DFT results

Fe2AlO2(BO3) in No. 55 / HSE / free path beyond which half of the heat is carried at 300 K by the Boltzmann equation in HSE06 16.2 nm / share of the heat-carrying phonons' scattering that is by four-phonon collisions at 300 K by the Boltzmann equation in HSE06 5.3 %
NbFe2B4 in No. 71 / r²SCAN / bulk modulus 243 GPa
Bi2Sb2Te3Se3 in R3m / r2SCAN+rVV10 / free path beyond which half of the heat is carried at 300 K by the Boltzmann equation in r2SCAN 26.2 nm / mean lattice thermal conductivity with one isotope of each element at 300 K by the Boltzmann equation in r2SCAN 1.45 W/(m K) / share of the heat-carrying phonons' scattering that is by four-phonon collisions at 300 K by the Boltzmann equation in r2SCAN 6.6 %
CaPd8 in No. 139, (211) surface plane / r²SCAN / work function 4.21 eV
BaCaSn in Pnma / derived from AMSET without the carriers' screening of phonons (r2SCAN's bands fitted to HSE06's, with spin-orbit coupling), and from the phonons' Boltzmann equation (r2SCAN) / peak figure of merit with electrons at 600 K for the lattice scaled from 300 K 0.406
Rb2CrO4 in Pnma / HSE06 with independent particles, at long wavelengths / long-wave birefringence by independent particles on HSE06's bands 0.014 / long-wave refractive index by independent particles on HSE06's bands 1.80 [lab value: refractive index 1.71 (orthorhombic, at 589 nm)]
YSn2 in No. 63, spin-orbit: if heavy / the Boltzmann equation for a metal (r2SCAN, scaled by Ziman's formula, with PBEsol's spin-orbit correction) / phonon-limited resistivity at 77 K by Ziman's formula in r2SCAN, with any correction for spin-orbit coupling 4.38 μΩ cm
InTe (indium monotelluride) in No. 194, temperature: 600, bands: hse06, doping: 19 / Boltzmann transport at a constant relaxation time (r2SCAN's bands fitted to HSE06's, with spin-orbit coupling) / Seebeck coefficient with 10¹⁹ holes per cm³ at 600 K from the bands alone 262 μV/K / conductivity mass with 10¹⁹ holes per cm³ at 600 K 0.28 mₑ / complexity factor with 10¹⁹ holes per cm³ at 600 K 1.6 / peak power factor with holes at 600 K for 10 fs 9.2 μW/(cm K²) / peak power factor with holes at 600 K for 10 fs along the best axis 18.5 μW/(cm K²) / ratio of the best axis's peak power factor with holes at 600 K to the worst axis's at that doping 4.2
Y3Cu6Sn5 in Immm / r2SCAN with the coupling to phonons / Sommerfeld coefficient γ in r2SCAN 10.75 mJ/(mol K²)
Nd3UO6Cl3 in No. 176 / the Bethe-Salpeter equation for an X-ray absorption spectrum (on r2SCAN's bands) / cross-section at the first peak of the O K edge by the Bethe-Salpeter equation 1.70 Mb
tetragonal hafnium dioxide / r²SCAN / density 10.50 g/cm³ / energy above competing phases 48 meV/atom / cohesive energy 7.77 eV/atom [lab value: HfO2 (phase not stated): density 10.108 g/cm³ (X-ray diffraction), cohesive energy 7.815 eV per atom (heats of formation)]
Zr3O in No. 167, (10-10) surface plane / GGA-PBEsol / surface energy 2.01 J/m²